First-principles data

a-SiO2 (4.1 OH/nm²), reaction O-[C3H9Si]* + HfCp(OMe)3 → O-Hf(C5H5)(OMe)2* + [C3H9Si]OMe (HfCp(OMe)3 = (cyclopentadienyl)trimethoxohafnium) at a full inhibitor layer of (dimethylamino)trimethylsilane (bound by SiMe3(NMe2) + H* → SiC3H9* + C2H7N; 2.8 per nm²), 1.45 nm² cell, gas at 10 Pa by transition-state theory on rev-vdW-DF2//r²SCAN+rVV10 (remark: not checked against measurements; one patch of a glass that a learned potential made; the slab has a lower form; with estimated vibrations) → log10 of the net rate per site in s⁻¹ at 150 °C, ignoring competing reactions -21.3, log10 of the net rate per site in s⁻¹ at 250 °C, ignoring competing reactions -18.6, log10 of the net rate per site in s⁻¹ at 350 °C, ignoring competing reactions -16.8
O atom loss from gaseous MoO2Cl(NH2) to form MoOCl(NH2) by CCSD(T)//ωB97X-D3(BJ) (remark: not checked against measurements; some of this molecule's thresholds have a large triples correction; a ground state's spin is unsure) → BDE(0 K) 6.57 eV
HCl on the fully Si–OH terminated 4H-SiC(0001) surface, coverage 1.02 per nm², intact by r²SCAN+rVV10 (remark: an idealized termination) → total Bader charge summed over the adsorbate atoms, net of nuclear charge -0.03 e, shift in the local vacuum level above the surface upon adsorption 0.52 eV
amorphous Ga-Zn mixed oxide with a molar Ga-to-Zn ratio of 1:2, Zn atom (bonded to 4 O; 3.32 Å from the defect) at an O vacancy holding one H (charge -1; as H on metal; the missing O was bonded to 4 Zn; nearest metals Zn at 1.6 Å, Zn at 1.8 Å, Zn at 1.9 Å, Zn at 2.1 Å and Zn at 2.9 Å) by HSE06 on r²SCAN geometries (remark: such values missed their lab check; a learned potential made the glass; it may ionize in a larger cell; metals trap two of the electrons, and in HSE06 such forms are almost never as stable as charge +1; the sign means little, as η is near 1) → C_Q (e²qQ/h) of ⁶⁷Zn 31.7 MHz
clean W(110) surface, reaction Hf(NMe2)4 → C8H23HfN4* + H* (by C-H scission; Hf(NMe2)4 = tetrakis(dimethylamido)hafnium) at a full inhibitor layer of butyl(dimethylamino)dimethylsilane (bound by SiMe2(nBu)(NMe2) → SiC8H20N* + ½ H2; 2.0 per nm²), less one molecule per cell,, 1.48 nm² cell, gas at 10 Pa by transition-state theory on rev-vdW-DF2//r²SCAN+rVV10 (remark: not checked against measurements; with estimated vibrations) → Arrhenius activation energy for reaction from the adsorbed state (250 °C) 0.63 eV, log10(k/s⁻¹) from the adsorbed state at 250 °C 2.5, lg of the reactive collision probability at the surface at 250 °C -10.8
NbRhSi (Pnma), r2SCAN structure, axes b < a < c by r²SCAN + Boltzmann transport with a constant mean free path (remark: not checked against measurements) → transverse orbital magnetoresistance Δρ/ρ at Bλ = 100 T nm (averaged over three axes) 2.7 %, transverse orbital magnetoresistance Δρ/ρ at Bλ = 1000 T nm (averaged over three axes) 94 %, ordinary (orbital) longitudinal magnetoresistance averaged over three axes at a field–mean-free-path product of 100 T nm 1.3 %, ordinary (orbital) longitudinal magnetoresistance averaged over three axes at a field–mean-free-path product of 1000 T nm 27 %
second transition state in the aqueous oxidation of the Si-H bond of Si(SiH3)2(OH)-H (a cluster model of silicon) by H2O2, 3 further explicit waters, etchant at 1 mol/L, multistep oxidation; at this point: H-O forms, Si-H breaks, O-O breaks and 2 H transfers by ωB97M-V/SMD//B3LYP-D4 (remark: probably too high, as this functional overestimates saddles with a long O-O bond) → WBI of the Si–H bond to the leaving group 0.54, IAO net charge q(Si) of the central atom 0.81 e, intrinsic atomic orbital (IAO) charge of the departing hydrogen -0.13 e
low-density a-InGaZnO4 model with ρ = 5.53 g·cm⁻³, O atom (bonded to 3 Ga; to 3 Ga and 1 Zn without the defect; 3.30 Å from the defect) at an O vacancy holding two H (charge 0; as two H on metals; the missing O was bonded to 1 In, 1 Ga and 1 Zn; nearest metals Zn at 2.6 Å, In at 2.6 Å, Ga at 2.7 Å, Zn at 2.9 Å and Zn at 3.2 Å) by LAK on r²SCAN geometries (remark: such values missed their lab check; a learned potential made the glass) → ¹⁷O NMR quadrupolar coupling parameter C_Q 4.15 MHz
isolated neutral Ni–Pb atom pair, lowest electronic state found, classical scattering by the repulsive part of the potential, by centre-of-mass energy by scalar-relativistic ωB97M-V (remark: not checked against measurements) → σm at 100 eV 4.71 Å², σm at 300 eV 3.04 Å², σm at 1000 eV 1.70 Å², σm at 3000 eV 0.944 Å²
polar orthorhombic (Pca21) ZrO2 with Y on 6.25% of the cation sites, Ce on 3.12% of the cation sites and compensating vacancies on 1.56% of the O sites, stress-free, one quasi-random Zr29Y2CeO63 cell, single domain, axis 1 the long one and 3 along the polarization as counted from fluorite by HSE (remark: not checked against measurements) → stiffness coefficient C11 330 GPa, stiffness coefficient C22 387 GPa, stiffness coefficient C33 386 GPa, stiffness coefficient C23 128 GPa, stiffness coefficient C13 103 GPa, stiffness coefficient C12 130 GPa
wurtzite ZnO with Li on 8.33% of the cation sites and Ga on 8.33% of the cation sites, stress-free, one quasi-random Zn40Li4Ga4O48 cell by r²SCAN (remark: the same calculation in r2SCAN+rVV10 missed its lab check) → optical dielectric constant normal to the c-axis 4.15, ε∞ parallel to c 4.21
the reaction CH3C(O)CC(CH3)O* + O* → CH3C(O)CC(CH2)O* + OH* on Mo(110) by optB88-vdW//rev-vdW-DF2 (remark: not checked against measurements) → reaction energy E_rxn, non-interacting separate adsorbates 0.96 eV
rutile germanium dioxide (P42/mnm), v_Ge–v_O center, in its lowest form at each charge by DD-r²SCAN (remark: not checked against measurements) → trace of the relaxation volume tensor for q = -2, EF at the VBM 6.2 Å3, V_rel (q = -2, EF = CBM) -10.5 Å3, dΔE_f/dε for (001) in-plane biaxial strain (positive in tension), q = -2, εF = 0 at the VBM -218 meV/%, slope of defect formation energy vs. tensile strain, uniaxial stress along [100], charge -2, Fermi level at the valence band edge -57 meV/%
reaction Al(N(CH3)2)3* + ScCp2Cl* → Al(N(CH3)2)3Cl* + ScCp2* on Al/Sc-terminated Al3Sc(111) by rev-vdW-DF2 → breaking Sc-Cl bond distance at the TS 4.05 Å, Al-Cl bond length in the transition state (forming bond) 2.70 Å, magnitude of the imaginary vibrational wavenumber at the saddle point, slab kept rigid 51 cm^-1, q_Bader(ads) at the TS -1.00 e, E_ZPE(TS) − E_ZPE(IS) 0.00 eV
bare Si(100), with buckled dimers (p(2×2)), one impact of a neutral 12 eV H atom, incident along the normal, aimed at a point 0.1 Å from the middle of the widest gap between the top atoms, on a line that passes 2.00 Å from Si 1.4 Å below the top and 0.10 Å from Si 2.7 Å below the top, slab at 0 K, depths below the host's highest atom, negative above it by r²SCAN molecular dynamics (remark: one trajectory, not a mean) → distance from the projectile to the nearest atom at 0.2 fs 3.05 Å, distance from the projectile to the nearest atom at 1.5 fs 2.61 Å, distance from the projectile to the nearest atom at 2.8 fs 2.26 Å, distance from the projectile to the nearest atom at 4.1 fs 1.65 Å, distance from the projectile to the nearest atom at 5.4 fs 1.03 Å, distance from the projectile to the nearest atom at 6.4 fs 0.83 Å
(-111)-oriented monoclinic HfO2 after surface hydroxylation (2.3 × 10¹⁴ terminal and 2.3 × 10¹⁴ bridging OH groups/cm²), surface O atom (bonded to H and Hf, and to Si of the adsorbate; 0.1 Å above the adsorbate-free surface's top heavy atom) beside intact adsorbed Si(OEt)4, coverage 0.76 per nm² by PBEsol ΔSCF on r²SCAN+rVV10 geometries (remark: its lab check passed, but had no case like this) → O 1s core-level binding energy (CLBE, from the surface's pre-adsorption vacuum level, aligned to one measured peak) 537.20 eV, ΔEB(O 1s) relative to the substrate line 1.85 eV
O vacancy near the interface of HfO2 on SiO2 on Si(001), 0.3 Å into the Si from interface 1, the upper (001) face of Si against SiO2, total charge 0, reaction: Si-Si + HF → Si-F + H-Si by HISS (remark: one path at one site in one model; more than one step, with one saddle converged; not checked against measurements) → TS energy referenced to the separated reactants, neutral site and gas-phase HF 1.74 eV
La at Zr's lattice site in an m-ZrO2(010) stack between TiN(001) electrodes, excess O 5.5 nm⁻², 8.5 Å from the electrode's outer plane at interface 1, in the monoclinic ZrO2, at a site bonded to 7 O, 9.2×10¹³ per cm² by LAK (remark: one site in one model) → charge state q(EF = EF,electrode) -1 e, number of electrons transferred from the defect to the electrode (Bader) -0.35, Bader charge of the La atom 2.17 e
gas-phase insertion reaction of SiF2 with CuCl giving Cu(SiClF2) by ωB97X-D3(BJ) → r(Cu–Cl) of the reacting bond in the first reactant 2.08 Å, Mayer bond order (MBO) of the reactive Cu–Cl bond in the first reactant 0.94, q(Cu) (Hirshfeld, reactant 1) 0.42 e
a shorted capacitor of wurtzite Al0.67Sc0.33N (0001) between Mo(110) electrodes, 8 cation planes thick, ordered alloy with zigzag chains of the rarer cation, bcc Mo strained to fit the film, abrupt single-domain model, with 2/3 N added for each outermost cation at its top interface, polarized away from the top interface by r²SCAN+rVV10 (remark: not checked against measurements; an electrode reconstructed) → zero-field surface-normal polarization of the local structure at mid-thickness (layered hexagonal P6₃/mmc phase taken as P = 0) 104.0 μC/cm², mid-film electric displacement 102.8 μC/cm², strain normal to the interface at the film's mid-thickness, taking bulk with the same in-plane lattice as zero -0.2 %
gas-phase reaction Co(CO)2(NO)(NCMe) → Co(CO)(NO)(NCMe) + CO, NCMe: acetonitrile by a collision-limit estimate on ωB97M-V//PBE0-D3(BJ) (remark: not checked against measurements; the functionals disagree widely; spin-contaminated) → log10(k∞,max/s⁻¹) at 200 °C 7.5, log10(k∞,max/s⁻¹) at 300 °C 9.4, log10(k∞,max/s⁻¹) at 400 °C 10.8
amorphous In-Ga-Zn oxide (In:Ga:Zn = 4:1:1), O atom (of a hydroxyl; neighbours In at 2.16 Å (which has 5 O), In at 2.18 Å (5 O); H at 0.982 Å; 0.98 Å from the defect) at an O vacancy holding two H (charge +2; as one H on metal and a hydroxyl; the missing O was bonded to 3 In and 1 Ga; nearest metals In at 2.2 Å, In at 2.2 Å, In at 2.3 Å, Ga at 2.4 Å and In at 3.1 Å) by HSE06 on r²SCAN geometries (remark: such values missed their lab check; a learned potential made the glass; the sign means little, as η is near 1) → ¹⁷O NMR quadrupolar coupling parameter C_Q 5.73 MHz, EFG tensor asymmetry 0.81
the reaction Ti(N(CH3)2)3(Cp)* → Ti(CH3NCH2)(N(CH3)2)2(Cp)* + H* on Al-terminated Al3Ti(110) by r²SCAN+rVV10//rev-vdW-DF2 (remark: this method puts whole depositions too far uphill; may include the slab's own magnetism) → reaction energy E_rxn, non-interacting separate adsorbates 0.28 eV
CH2CNHCH(ads) → CH2CNHC(ads) + H(ads) on CoSi(100) with mixed Co/Si termination by r²SCAN+rVV10//rev-vdW-DF2 (remark: not checked against measurements; the slab's lower magnetic state isn't used) → reaction energy E_rxn, non-interacting separate adsorbates 0.63 eV
niobium, zinc–vacancy pair moving on the niobium sublattice, path: the lowest for long-range travel by GGA-PBEsol (remark: this method makes the host too soft in shear; an unconfirmed saddle; this method missed its lab check) → lowest slope of migration energy vs. tensile biaxial strain in the (110) plane among hop orientations -52 meV/%, rate of change of the diffusion barrier with equibiaxial tensile strain in the (110) plane, highest value over orientations 30 meV/%, strain derivative of the migration barrier for uniaxial stress along [100] (tensile strain positive) -7 meV/%
clean Pt(111) surface, one impact of a neutral 6.8 eV Xe atom, incident at 30° from the normal, on a line that passes 1.38 Å from Pt at the top and 1.69 Å from Pt at the top, slab at 0 K, depths below the host's highest atom, negative above it by r²SCAN molecular dynamics (remark: one trajectory, not a mean) → E_kin of the slab at 376.7 fs 2.28 eV, E_kin of the slab at 418.7 fs 1.54 eV
clean Ru(0001) vs. SiOCH modelled as methylated a-SiO2 with 2.8 Si-CH3/nm² and 1.4 OH/nm², initial uptake of bis(ethylcyclopentadienyl)ruthenium after the inhibitor benzaldehyde (100 Pa; a layer with a one-molecule gap in each cell wherever it stays), precursor at 10 Pa by transition-state theory on rev-vdW-DF2//r²SCAN+rVV10 (no better than guessing on published processes) (remark: this method missed its lab check on sticking probabilities; first steps on ideal surfaces, not a film's selectivity; one patch of a glass that a learned potential made; the slab may have a lower form; this approach missed its lab check on selectivity; uptake on Ru(0001) may be too high; uptake on SiOCH is rough) → log10 of the Ru(0001)/SiOCH uptake rate ratio at 250 °C 17.1, log10 of the Ru(0001)/SiOCH uptake rate ratio at 350 °C 13.7
Ba-doped polar orthorhombic HfO2 (Pca2₁) with Ba on 6.25% of cation sites and charge-compensating vacancies on 3.12% of O sites, (001) film at 0% biaxial strain, one quasi-random Hf30Ba2O62 cell, single domain, axis 1 the long one and 3 along the polarization as counted from fluorite by r²SCAN (remark: not checked against measurements) → stiffness coefficient C11 338 GPa, stiffness coefficient C22 337 GPa, stiffness coefficient C33 352 GPa, stiffness coefficient C23 110 GPa, stiffness coefficient C13 96 GPa, stiffness coefficient C12 119 GPa
third transition state of the Si-O cleavage reaction in the aqueous etching of SiO2 by HF (modeled with the Si(OSiH3)F2-OSiH3 cluster), 4 further explicit waters, etchant at 1 mol/L, associative path; at this point: H transfer by ωB97M-V/SMD//B3LYP-D4 → WBI of the Si–O bond to the leaving group 0.44, IAO net charge q(Si) of the central atom 1.94 e, intrinsic atomic orbital (IAO) charge of the departing oxygen -0.88 e
tetragonal P42/nmc HfO2 with Gd substituting 12.5% of the cation sites and charge-compensating vacancies on 3.12% of the O sites, stress-free, one quasi-random Hf28Gd4O62 cell by DFT-LDA (remark: not checked against measurements; the tetragonal cell is distorted, and is tetragonal only on average; the cell is held, and may deform if free) → ⟨ε∞⟩ 5.08
alpha-gallium oxide (R-3c), P_O center, charge -1, no free-carrier scattering, 1e20 defects/cm³ by r²SCAN + T-matrix and Boltzmann transport (remark: this method missed its lab check on dopants that give free carriers; the defect's scattering is probably a little low) → phonon thermal conductivity normal to the c-axis at room temperature 12.4 W m⁻¹ K⁻¹, lattice thermal conductivity along the c axis at room temperature 13.3 W m⁻¹ K⁻¹
gaseous Fe(C6H5O)(C5H5) (C6H5O has SMILES [O-]C=C1C=CC=C1), from the crystal with space group P212121, 4 formula units per primitive cell by rev-vdW-DF2 → net dipole moment 4.07 D, lowest normal-mode frequency (harmonic) 38 cm^-1, d_avg(Fe–C) 2.036 Å